Calculated properties

compound & symmetry & method & net spin moment [μB/atom] \\
\hline
FeInTeO$_6$ & P4$_2$nm, No. 102 & r2SCAN+U & 0.0 \\